{"compound": "YbClF", "space_group": "P4/nmm, No. 129", "system": "evaluated at temperature T = 600 K", "method": "r²SCAN", "lattice thermal conductivity within one 100 nm grain (a) [W/(m K)]": 1.4, "lattice thermal conductivity within one 100 nm grain (b) [W/(m K)]": 1.4, "lattice thermal conductivity within one 100 nm grain (c) [W/(m K)]": 0.67}
{"compound": "Cs₂CdBr₂Cl₂", "space_group": "I4/mmm, No. 139", "method": "r2SCAN+rVV10", "energy above hull [meV/atom]": 0.0, "cohesive energy [eV/atom]": 3.06, "density [g/cm³]": 4.15}
{"compound": "BaTm2ZnO5", "space_group": "Pnma", "system": "at 600 K", "method": "r²SCAN", "lattice thermal conductivity (a) [W/(m K)]": 2.4, "lattice thermal conductivity (b) [W/(m K)]": 2.9, "lattice thermal conductivity (c) [W/(m K)]": 2.3}
{"compound": "Cs₃In₂Cl₉", "space_group": "R3̄c, No. 167", "method": "r2SCAN+rVV10", "highest phonon frequency [cm-1]": 310, "highest longitudinal phonon frequency at gamma [cm-1]": 308, "mean phonon frequency [cm-1]": 132, "Debye temperature of the mean phonon frequency [K]": 253, "widest phonon gap [cm-1]": 26, "zero point energy [meV/atom]": 24.5}
{"compound": "CaMg₂Bi₂", "space_group": "P3̄m1, No. 164", "method": "r2SCAN and r2SCAN+rVV10", "electronic permittivity": 10.8, "ionic permittivity": 5.90, "refractive index": 3.28, "birefringence": 0.079, "reflectance below the gap": 0.284, "electronic polarisability [Å³ per formula unit]": 27.1}
{"compound": "SrZn₂P₂", "space_group": "P3̄m1, No. 164", "method": "r²SCAN", "strongest Raman line [cm-1]": 86, "strongest Raman line percent of area": 57, "strongest Raman line efficiency [×10⁻⁹ per cm per sr]": 1400, "total Raman efficiency [×10⁻⁹ per cm per sr]": 2400, "mean electronic permittivity": 9.53}
{"compound": "CdBeTe₂", "space_group": "I4̄2d, No. 122", "system": "conduction electrons", "method": "HSE06 + spin-orbit coupling", "highest power factor over relaxation time (300 K) [×10¹⁰ W/(m K² s)]": 17, "highest power factor over relaxation time (600 K) [×10¹⁰ W/(m K² s)]": 55, "highest power factor over relaxation time (900 K) [×10¹⁰ W/(m K² s)]": 100}
{"compound": "molybdenum sulfide selenide", "space_group": "P3̄m1, No. 164", "system": "evaluated at temperature T = 600 K", "method": "r2SCAN+rVV10", "lattice thermal conductivity within one 100 nm grain (a) [W/(m K)]": 19, "lattice thermal conductivity within one 100 nm grain (b) [W/(m K)]": 19, "lattice thermal conductivity within one 100 nm grain (c) [W/(m K)]": 0.56}
{"compound": "B", "space_group": "Pnnm", "system": "electrons", "method": "HSE06 + spin-orbit coupling", "Seebeck coefficient at 300 K (doping 1e+18 per cm³) [μV/K]": -564, "Seebeck coefficient at 300 K (doping 1e+19 per cm³) [μV/K]": -367, "Seebeck coefficient at 300 K (doping 1e+20 per cm³) [μV/K]": -182, "Seebeck coefficient at 300 K (doping 1e+21 per cm³) [μV/K]": -51}
{"compound": "CsGdMo₂O₈", "space_group": "P2/c, No. 13", "system": "evaluated at temperature T = 600 K", "method": "r²SCAN", "frequency below which heat is carried in 100 nm grains (50%) [cm-1]": 90, "frequency below which heat is carried in 100 nm grains (90%) [cm-1]": 807}
{"compound": "Ge₂SeS", "space_group": "Pmc2₁, No. 26", "method": "r2SCAN and r2SCAN+rVV10", "remark": "signs depend on the cell's orientation", "Pockels coefficient (r33) [pm/V]": -7.62, "Pockels coefficient (r23) [pm/V]": -1.17, "Pockels coefficient (r42) [pm/V]": -0.88, "Pockels coefficient (r51) [pm/V]": -0.62, "Pockels coefficient (r13) [pm/V]": -0.15}
{"compound": "Ba₈Bi₄O₁₇", "space_group": "P1, No. 1", "system": "conduction electrons", "method": "HSE06 + spin-orbit coupling", "Seebeck coefficient at 300 K (doping 1e+18 per cm³) [μV/K]": -494, "Seebeck coefficient at 300 K (doping 1e+19 per cm³) [μV/K]": -296, "Seebeck coefficient at 300 K (doping 1e+20 per cm³) [μV/K]": -118, "Seebeck coefficient at 300 K (doping 1e+21 per cm³) [μV/K]": -13}
{"compound": "KCO₂N₅", "space_group": "P2₁/c, No. 14", "method": "HSE06", "electronic permittivity": 2.43, "refractive index": 1.56, "birefringence": 0.325, "reflectance below the gap": 0.047, "electronic polarisability [Å³ per formula unit]": 9.71}
{"compound": "stannous oxide", "space_group": "Pmn2₁, No. 31", "system": "evaluated at temperature T = 600 K", "method": "r2SCAN+rVV10", "frequency below which heat is carried in 100 nm grains (50%) [cm-1]": 49, "frequency below which heat is carried in 100 nm grains (90%) [cm-1]": 121}
{"compound": "CdZnO₂", "space_group": "Pna2₁, No. 33", "method": "r2SCAN + spin-orbit coupling", "remark": "The undoped crystal's own electrons and holes change the coefficient by 10 μV/K or more up to 10¹⁹ per cm³ at 600 K and up to 10²⁰ at 900 K, and the second set's often at heavier doping and lower temperature too. Those values, of which some even have their sign reversed, hang on the gap, and on giving electrons and holes the same relaxation time. r2SCAN usually makes a gap too narrow. HSE06 gives these bands a gap of 1.59 eV", "undoped Seebeck coefficient (c, 300 K) [μV/K]": -711, "undoped Seebeck coefficient (c, 600 K) [μV/K]": -343, "undoped Seebeck coefficient (c, 900 K) [μV/K]": -228}
{"compound": "Mg₄ZnO₅", "space_group": "C2/m, No. 12", "system": "hole carriers", "method": "r2SCAN + spin-orbit coupling", "highest power factor over relaxation time (300 K) [×10¹⁰ W/(m K² s)]": 28, "highest power factor over relaxation time (600 K) [×10¹⁰ W/(m K² s)]": 50, "highest power factor over relaxation time (900 K) [×10¹⁰ W/(m K² s)]": 59}
{"compound": "Ho₃Au₃Sb₄", "space_group": "I4̄3d, No. 220", "method": "r²SCAN", "remark": "without LO-TO splitting", "highest zone-center phonon frequency [cm⁻¹]": 176}
{"compound": "SrAu₂Te₂", "space_group": "P3̄m1, No. 164", "system": "evaluated at temperature T = 300 K", "method": "r2SCAN+rVV10", "cubic forces at classical thermal displacements percent of harmonic": 27, "four phonon percent of heat carrying phonons scattering": 27, "tunnelling percent of conductivity": 11}
{"compound": "Sr₂Cu₃O₄Br₂", "space_group": "I4/mmm, No. 139", "method": "r²SCAN", "mean phonon frequency [cm-1]": 238, "Debye temperature of the mean phonon frequency [K]": 456, "widest phonon gap [cm-1]": 0, "zero point energy [meV/atom]": 44.2, "isochoric specific heat at 298 K [J/(g K)]": 0.404}
{"compound": "MgTi2O2(PO4)2", "space_group": "P21/c", "method": "r²SCAN", "energy above hull [meV/atom]": 0.0, "cohesive energy [eV/atom]": 6.01, "density [g/cm³]": 3.27}
{"compound": "wurtzite-derived Zn₃MoN₄", "method": "r²SCAN", "spontaneous polarisation [μC/cm²]": 132, "switching barrier upper bound [meV/atom]": 205, "polar well depth upper bound [meV/atom]": 205, "ideal switching field upper bound [MV/cm]": 34.5, "non-polar reference's energy above the crystal [meV/atom]": 205}
{"compound": "SrCu₄Sn₂", "space_group": "I4/mcm, No. 140", "method": "r2SCAN + spin-orbit coupling", "remark": "The undoped crystal's own electrons and holes change the coefficient by 10 μV/K or more up to 10²¹ per cm³ at 300 K, up to 10²¹ at 600 K and up to 10²¹ at 900 K, and the second set's often at heavier doping and lower temperature too. Those values, of which some even have their sign reversed, hang on the overlap, and on giving electrons and holes the same relaxation time. r2SCAN can close a real gap", "undoped Seebeck coefficient (300 K) [μV/K]": -1, "undoped Seebeck coefficient (600 K) [μV/K]": -2, "undoped Seebeck coefficient (900 K) [μV/K]": -4}
{"compound": "Sr₂ScRuO₆", "space_group": "C2/m, No. 12", "method": "r2SCAN and HSE06", "strongest infrared line [cm-1]": 289, "strongest infrared line's intensity [km/mol]": 2315, "total infrared intensity [km/mol]": 14975, "highest polar longitudinal frequency [cm-1]": 782}
{"compound": "Ga2SbS4", "space_group": "P4/nnc", "system": "electrons", "method": "HSE06 + spin-orbit coupling", "Seebeck coefficient at 600 K (doping 1e+18 per cm³) [μV/K]": -707, "Seebeck coefficient at 600 K (doping 1e+19 per cm³) [μV/K]": -509, "Seebeck coefficient at 600 K (doping 1e+20 per cm³) [μV/K]": -310, "Seebeck coefficient at 600 K (doping 1e+21 per cm³) [μV/K]": -110}